Simulation summary

| Compound | Symmetry | System | Functional | Remark | Result |
|---|---|---|---|---|---|
| borosilicate glass with four B to 15 Si (modelled as Si30B8O72) | - | reaction Si-O + HF → Si-F + H-O of one molecule with one Si-O bond, at one 1.61 Å bond picked as typical, with the attacked Si bonded to 4 O, and the leaving O to 2 Si at an angle of 148° to the bond | r2SCAN+rVV10 | this method missed its lab check on reaction energies; the glass is a bond-switching model | free energy of reaction (each gas at 1 bar, 25 °C) 0.70 eV; free energy of reaction (each gas at 1 bar, 400 °C) 1.26 eV; free energy of reaction (each gas at 1 bar, 900 °C) 1.99 eV |
| dried amorphous SiO2, with strained, exposed Si and 1.4 free OH per nm² | - | reaction O-H* + SiHCl3 → O-SiHCl2* + HCl, 1.45 nm² cell | r2SCAN+rVV10 | one patch of a glass that a learned potential made; the slab has a lower form | Bader charge of the reacting O atom at the transition state -1.57 e; Bader charge of the reacting H atom at the transition state 0.64 e; Bader charge of the reacting Si atom at the transition state 2.98 e; Bader charge of the reacting Cl atom at the transition state -0.71 e |
| interstitial H in a non-crystalline In-Ga-Zn mixed oxide (In:Ga:Zn = 2:3:1 by moles of metal) | - | charge -1, as a hydroxyl whose O is bonded to Ga at 1.90 Å, Ga at 1.98 Å, with the next O 1.65 Å from H | DFT (r2SCAN) | a learned potential made the glass; this method's wavenumbers just missed their lab check | harmonic O-H stretch wavenumber 2980 cm-1; O-H bond length 1.003 Å; Bader charge of H 0.64 e |
| EtOH adsorbed on bare rutile SnO2(110) | - | coverage 0.78 per nm², intact | RPBE-D3//r2SCAN+rVV10 | depends on the slab's thickness | adsorption energy (negative if bound) -1.52 eV |
| Ga DB (As_2O back-bonded) near Al<sub>2</sub>O<sub>3</sub>/GaAs(001) with Ga termination | - | 0.5 Å into the GaAs from interface 2, the lower cation-terminated (001) face of GaAs against Al2O3 | hybrid DFT (HSE06) | one site in one model; this method failed its lab check on Si and SiC | effective correlation energy U (charge 0) 0.19 eV |
| non-crystalline InGaZnO<sub>4</sub> | - | Ga atom (bonded to 4 O; 3.85 Å from the defect) at interstitial H (charge -1; as a hydroxyl; nearest metals In at 2.6 Å, Zn at 2.6 Å, Ga at 2.7 Å, Ga at 2.8 Å and In at 3.0 Å) | LAK on r2SCAN geometries | such values missed their lab check; a learned potential made the glass; metals trap two of the electrons, and in HSE06 such forms are almost never as stable as charge +1; includes a lasting rearrangement of the glass | quadrupole coupling C_Q of ⁷¹Ga 17.7 MHz |
| Σ7 (41-50)[0001] symmetric tilt grain boundary in hcp Ru | - | - | DFT (r2SCAN) | this method missed its lab check | grain boundary energy 2.053 J/m²; excess volume per area 0.29 Å |
| gas-phase reaction Sn(OMe)4 + H2O → Sn(OH)(OMe)3 + MeOH | - | - | r2SCAN-D4//PBE0-D3(BJ) | not checked against measurements | reaction enthalpy at 298 K -2.0 kJ/mol |
| short-circuited metal-insulator-metal stack (metal: Mo(110), insulator: wurtzite Al<sub>0.67</sub>Sc<sub>0.33</sub>N(0001)) | - | 8 cation planes thick, ordered alloy with zigzag chains of the rarer cation, bcc Mo strained to fit the film, abrupt single-domain model | PBEsol with a finer k-mesh on r2SCAN+rVV10 geometries | the same calculation in HSE06 missed its lab check | electron barrier (interface that the polarization points away from) 0.83 eV; electron barrier (interface that the polarization points toward) 1.16 eV; hole barrier (interface that the polarization points away from) 2.03 eV; hole barrier (interface that the polarization points toward) 1.70 eV |
| Pca21-phase HfO<sub>2</sub> with aluminum on 6.25% of its cation sites, 1.56% of its O sites vacant to compensate and a further 1.56% vacant without compensation | - | stress-free, one quasi-random Hf30Al2O62 cell | DFT (r2SCAN) | not checked against measurements | lattice constant a 5.232 Å; lattice constant b 5.004 Å; lattice constant c 5.035 Å |
| ZrN (zirconium nitride) | Fm-3m, cubic | freestanding (100) thin film (t = 0.92 nm), 4 atomic layers, 300 K, current along [011] | DFT (r2SCAN) | not checked against measurements | ballistic conductance per width (Fermi level shifted by -0.2 eV) 11.1 G₀/nm; ballistic conductance per width (Fermi level shifted by -0.1 eV) 12.0 G₀/nm; ballistic conductance per width (Fermi level shifted by +0.1 eV) 13.2 G₀/nm; ballistic conductance per width (Fermi level shifted by +0.2 eV) 13.9 G₀/nm |
| zinc-blende AlP | F-43m | interstitial Fe | DD-RSH-CAM | - | distance from the Fe atom to its nearest neighbour, P (charge +2) 2.40 Å; distance from the Fe atom to its nearest neighbour, P (charge +1) 2.36 Å |
| hydroxylated (0001) surface of α-Al<sub>2</sub>O<sub>3</sub> with a bridging OH density of 15.3 nm⁻² | - | Hf atom (bonded to 4 O, and to O of the surface) of intact adsorbed Hf(OEt)4, coverage 0.73 per nm² | r2SCAN ΔSCF on r2SCAN+rVV10 geometries | not checked against measurements; less sure for a transition metal in a compound | core-level Hf 4f7/2 binding-energy shift (relative to Hf bonded to 4 O in gaseous Hf(OEt)4) -0.49 eV; initial-state part of the Hf 4f7/2 shift (relative to Hf bonded to 4 O in gaseous Hf(OEt)4) 0.35 eV; final-state (screening) part of the Hf 4f7/2 shift (relative to Hf bonded to 4 O in gaseous Hf(OEt)4) -0.84 eV |
| wurtzite Zn<sub>0.67</sub>Mg<sub>0.33</sub>O doped with Sn (2.08% of cation sites), charge-compensated by cation vacancies (2.08% of cation sites) | - | stress-free, one quasi-random Zn30Mg16SnO48 cell, uniform polarization reversal through the layered hexagonal structure | r2SCAN+rVV10 | - | volume per cation site (at the transition state) 22.75 Å³; c/a ratio (at the transition state) 1.359; calculated band gap (at the transition state) 2.13 eV |
| reaction Al(CH<sub>3</sub>)<sub>3</sub>* + TaI<sub>5</sub>* → Al(CH<sub>3</sub>)<sub>3</sub>I* + TaI<sub>4</sub>* on the Al-terminated Al<sub>3</sub>Ta(110) surface | - | - | r2SCAN+rVV10//rev-vdW-DF2 | the same calculation in rev-vdW-DF2 missed its lab check; only an estimate, as no saddle converged; further bonds break past the saddle | activation barrier from the separately adsorbed reactants 0.67 eV |
| gas-phase dissociative electron attachment e⁻ + SnMe3(OCH2CF3) → SnMe2(OCH2CF3) + CH3⁻ | - | - | B2GP-PLYP-D3(BJ)//ωB97X-D3(BJ) | not checked against measurements | thermochemical threshold energy at 0 K 2.95 eV |
| pair of neutral Ne and Si atoms in vacuum | - | lowest electronic state found, relative to the separate atoms | scalar-relativistic PBE0 | not checked against measurements | interaction energy (0.8 Å apart) 85.93 eV; interaction energy (0.9 Å apart) 50.37 eV; interaction energy (1 Å apart) 30.15 eV; interaction energy (1.1 Å apart) 18.50 eV; interaction energy (1.2 Å apart) 11.67 eV; interaction energy (1.3 Å apart) 7.567 eV |
| the gas-phase dissociation BHBr⁺ → BBr + H⁺ | - | - | ωB97M-V//ωB97X-D3(BJ) | not checked against measurements | dissociation energy at 0 K 8.79 eV |
| (2×1)-reconstructed Si(100) surface with each dimer capped by one NH<sub>2</sub> and one H and all NH<sub>2</sub> on the same side of the row | - | band of the rock of NH2 bonded to Si (the higher in wavenumber of 2 such; one mode per cell) at the reacting site after the step N-H* + MoO2Cl2 → N-MoO2Cl* + HCl, 1.2 nm² cell | DFT (PBEsol) | not checked against measurements; the product may have lower forms | infrared intensity (per cell, field normal to the surface) 0.1 km/mol |
| H_i point defect near the interface of a-ZrO<sub>2</sub> on a-Al<sub>2</sub>O<sub>3</sub> | - | 2.2 Å into the amorphous Al2O3 from interface 1, bonded to 1 O at charge +1, bonded to 1 Al at charge -1, Fermi level at the VBM of amorphous ZrO2, against H2 molecules | HISS | one site in one model; not checked against measurements | formation energy (charge +1) -4.27 eV; formation energy (charge -1) 4.95 eV |
| HfO2 | Pca21 | Si migration by the vacancy mechanism, path: the lowest for long-range travel along one line, on Hf's site, paired with a vacancy of Hf, charge -4 | DFT (PBEsol) | not checked against measurements | migration barrier 3.12 eV |
| alpha-gallium nitride | - | F<sub>N</sub> center, neutral, F relaxed off the site, like an interstitial beside a vacancy | HSE06 (partly with r2SCAN force constants) + T-matrix | not checked against measurements; rough, as an atom is too loosely held to be harmonic | resonant phonon-scattering frequency 2.1 THz |
| Ti<sub>5</sub>Si<sub>3</sub> (pentatitanium trisilicide) | P6<sub>3</sub>/mcm, hexagonal | vacancy-assisted W migration, on Ti's site, paired with a vacancy of Ti | RPBE on r2SCAN geometries | the same calculation in r2SCAN missed its lab check | activation energy of diffusion at a fixed vacancy concentration 2.86 eV |
| SiC | F-43m | Hf on Si's site at the coherent twin boundary on (111), a rotation twin, charge 0 | PBEsol on r2SCAN geometries | not checked against measurements | segregation energy (on the site nearest the fault plane, negative if bound) 0.044 eV; segregation energy (on the lowest site near the fault, negative if bound) -0.140 eV |